DFT results

Crystal; System; Theory; Remark; Result
In-Zn-O in the amorphous phase (In:Zn at. ratio 1:5); "Zn atom (bonded to 3 O and 1 H; to 4 O without the defect; 1.97 Å from the defect) at an O vacancy holding one H (charge +1; as H on metal; the missing O was bonded to 4 Zn; nearest metals Zn at 1.9 Å, Zn at 2.0 Å, Zn at 2.0 Å, Zn at 2.6 Å and In at 3.0 Å)"; LAK on r²SCAN geometries; "such values missed their lab check; a learned potential made the glass"; quadrupole coupling C_Q of ⁶⁷Zn 35.7 MHz
amorphous Ga-Zn oxide (Ga:Zn = 1:2); "Zn atom (bonded to 4 O; 2.94 Å from the defect) at an O vacancy with one H 3.9 Å away (charge -1; as H on metal; the missing O was bonded to 4 Zn; the metals nearest to the vacant site are Zn at 1.6 Å, Zn at 1.8 Å, Zn at 1.9 Å, Zn at 2.1 Å and Zn at 2.9 Å)"; LAK on r²SCAN geometries; "such values missed their lab check; a learned potential made the glass; it may ionize in a larger cell; metals trap two of the electrons, and in HSE06 such forms are almost never as stable as charge +1"; quadrupole coupling C_Q of ⁶⁷Zn 19.1 MHz
Ga-Zn-O in the amorphous phase (Ga:Zn at. ratio 1:5); "Zn atom (with a share of the trapped electrons; neighbours O at 1.99, 2.05 and 2.17 Å; nearest metal Zn at 2.42 Å; 4.03 Å from the defect) at interstitial H (charge -1; as a hydroxyl; nearest metals Zn at 2.5 Å, Zn at 2.5 Å, Zn at 3.3 Å, Zn at 3.4 Å and Zn at 3.6 Å)"; HSE06 on r²SCAN geometries; "such values missed their lab check; a learned potential made the glass; it may ionize in a larger cell; metals trap two of the electrons, and in HSE06 such forms are almost never as stable as charge +1"; "quadrupole coupling C_Q of ⁶⁷Zn -20.9 MHz; field-gradient asymmetry η 0.52"
amorphous phase of In-Ga-Zn-O with 2:1:3 cation stoichiometry; "Zn atom (bonded to 4 O; 3.57 Å from the defect) at an O vacancy (charge 0; the missing O was bonded to 2 In and 2 Zn; nearest metals Zn at 1.4 Å, In at 1.8 Å, Zn at 1.9 Å, In at 2.5 Å and In at 3.5 Å)"; r²SCAN; "such values missed their lab check; a learned potential made the glass"; "quadrupole coupling C_Q of ⁶⁷Zn -18.6 MHz; field-gradient asymmetry η 0.46"
In-Zn-O in the amorphous phase (In:Zn at. ratio 2:1); "Zn atom (bonded to 4 O; 2.02 Å from the defect) at an O vacancy (charge +2; the missing O was bonded to 1 In and 3 Zn; nearest metals Zn at 1.8 Å, Zn at 2.0 Å, In at 2.7 Å, Zn at 2.7 Å and In at 3.3 Å)"; HSE06 on r²SCAN geometries; "such values missed their lab check; a learned potential made the glass"; quadrupole coupling C_Q of ⁶⁷Zn 27.1 MHz
Ga-Zn-O in the amorphous phase (Ga:Zn at. ratio 1:1); Zn atom (bonded to 4 O at 1.96 to 2.01 Å), defect-free quenched configuration #7; r²SCAN with semicore states; "such values missed their lab check; a learned potential made the glass"; quadrupole coupling C_Q of ⁶⁷Zn -8.0 MHz
amorphous phase of In-Ga-Zn-O with 5:1:6 cation stoichiometry; "Zn atom (with a share of the trapped electrons; neighbours O at 1.96, 2.07 and 2.07 Å; nearest metal Zn at 2.75 Å; 1.81 Å from the defect) at an O vacancy with one H 3.3 Å away (charge -1; as H on metal; the missing O was bonded to 2 In and 2 Zn; the metals nearest to the vacant site are In at 1.6 Å, Zn at 1.8 Å, Zn at 2.0 Å, Zn at 2.3 Å and Zn at 3.6 Å)"; HSE06 on r²SCAN geometries; "such values missed their lab check; a learned potential made the glass; it may ionize in a larger cell; metals trap two of the electrons, and in HSE06 such forms are almost never as stable as charge +1"; "quadrupole coupling C_Q of ⁶⁷Zn -16.2 MHz; field-gradient asymmetry η 0.56"
In-Zn-O in the amorphous phase (In:Zn at. ratio 1:2); Zn atom (bonded to 4 O at 1.92 to 2.00 Å) (the lower in coupling of 2 such), defect-free quenched configuration #3; r²SCAN with semicore states; "such values missed their lab check; a learned potential made the glass"; quadrupole coupling C_Q of ⁶⁷Zn -19.0 MHz
amorphous phase of In-Ga-Zn-O with 1:3:6 cation stoichiometry; "Zn atom (bonded to 4 O; to 5 O without the defect; 3.52 Å from the defect) at an O vacancy holding one H (charge +1; as H on metal; the missing O was bonded to 1 Ga and 3 Zn; nearest metals Zn at 1.6 Å, Ga at 2.3 Å, Zn at 2.5 Å, Ga at 3.0 Å and Zn at 3.2 Å)"; HSE06 on r²SCAN geometries; "such values missed their lab check; a learned potential made the glass"; quadrupole coupling C_Q of ⁶⁷Zn 15.9 MHz
amorphous phase of In-Ga-Zn-O with 2:1:2 cation stoichiometry; "Zn atom (neighbours O at 1.92, 1.96, 1.98 and 2.04 Å; nearest metal Ga at 3.25 Å; 3.1 Å from the defect) at interstitial H (charge +1; as a hydroxyl; nearest metals Zn at 2.4 Å, In at 2.7 Å, In at 2.7 Å, In at 2.8 Å and Zn at 2.9 Å)"; LAK on r²SCAN geometries; "such values missed their lab check; a learned potential made the glass"; "quadrupole coupling C_Q of ⁶⁷Zn -13.6 MHz; field-gradient asymmetry η 0.18"
amorphous In-Ga-Zn oxide (In:Ga:Zn = 1:1:4); "Zn atom (bonded to 5 O; 2.41 Å from the defect) at interstitial H (charge +1; as a hydroxyl; nearest metals Zn at 2.4 Å, Zn at 2.4 Å, Zn at 2.4 Å, Zn at 2.6 Å and In at 2.7 Å)"; r²SCAN; "such values missed their lab check; a learned potential made the glass; includes a lasting rearrangement of the glass"; "quadrupole coupling C_Q of ⁶⁷Zn 14.1 MHz; field-gradient asymmetry η 0.43"
In-Zn-O in the amorphous phase (In:Zn at. ratio 1:3); "Zn atom (bonded to 5 O; 3.41 Å from the defect) at an O vacancy holding one H (charge -1; as H on metal; the missing O was bonded to 2 In and 2 Zn; nearest metals Zn at 1.9 Å, In at 1.9 Å, Zn at 2.1 Å, In at 2.4 Å and Zn at 2.7 Å)"; HSE06 on r²SCAN geometries; "such values missed their lab check; a learned potential made the glass; it may ionize in a larger cell; metals trap two of the electrons, and in HSE06 such forms are almost never as stable as charge +1"; quadrupole coupling C_Q of ⁶⁷Zn 25.7 MHz
amorphous In-Zn oxide (In:Zn = 1:1); "Zn atom (bonded to 4 O; 3.37 Å from the defect) at interstitial H (charge -1; as a hydroxyl; nearest metals Zn at 2.4 Å, Zn at 2.5 Å, Zn at 2.6 Å, Zn at 2.8 Å and In at 3.3 Å)"; LAK on r²SCAN geometries; "such values missed their lab check; a learned potential made the glass; it may ionize in a larger cell; metals trap two of the electrons, and in HSE06 such forms are almost never as stable as charge +1"; quadrupole coupling C_Q of ⁶⁷Zn 19.6 MHz
amorphous phase of In-Ga-Zn-O with 1:4:1 cation stoichiometry; "Zn atom (bonded to 4 O; 3.86 Å from the defect) at an O vacancy (charge +2; the missing O was bonded to 2 Ga and 1 Zn; nearest metals Zn at 2.0 Å, Ga at 2.3 Å, Ga at 2.6 Å, In at 3.0 Å and Ga at 3.7 Å)"; LAK on r²SCAN geometries; "such values missed their lab check; a learned potential made the glass; includes a lasting rearrangement of the glass"; quadrupole coupling C_Q of ⁶⁷Zn -15.1 MHz
amorphous phase of In-Ga-Zn-O with 5:1:3 cation stoichiometry; "Zn atom (bonded to 5 O; to 4 O without the defect; 2.87 Å from the defect) at an O vacancy with one H 3.8 Å away (charge -1; as H on metal; the missing O was bonded to 1 Ga and 2 Zn; the metals nearest to the vacant site are In at 1.6 Å, In at 1.8 Å, Zn at 1.9 Å, Zn at 3.5 Å and In at 3.6 Å)"; LAK on r²SCAN geometries; "such values missed their lab check; a learned potential made the glass; it may ionize in a larger cell; metals trap two of the electrons, and in HSE06 such forms are almost never as stable as charge +1"; quadrupole coupling C_Q of ⁶⁷Zn 17.8 MHz
amorphous Ga-Zn oxide (Ga:Zn = 2:1); "Zn atom (bonded to 4 O; to 5 O without the defect; 3.13 Å from the defect) at an O vacancy with one H 3.0 Å away (charge -1; as H on metal; the missing O was bonded to 2 Ga and 2 Zn; the metals nearest to the vacant site are Ga at 1.1 Å, Ga at 1.7 Å, Zn at 2.5 Å, Ga at 3.2 Å and Zn at 3.4 Å)"; HSE06 on r²SCAN geometries; "such values missed their lab check; a learned potential made the glass; metals trap two of the electrons; includes a lasting rearrangement of the glass"; quadrupole coupling C_Q of ⁶⁷Zn -13.0 MHz